## Y3Os2Ge3 (space group Cmcm)
r2SCAN results
net spin moment: 0.0 μ_B/atom

## Au4PbSb3 (space group Imm2)
r2SCAN results
net spin moment: 0.0 μ_B/atom